Crystal & Symmetry & Case & Method & Result \\
\hline
SnCaSr & P2_1/m & Sn-119 Mossbauer data & DFT-r2SCAN & site-averaged isomer shift δIS (CaSnO3 or SnO2 reference) 1.79 mm/s \\
Cu2CaK2Se4 & C2/m & - & r²SCAN+rVV10 & V/N 25 Å^3/atom \\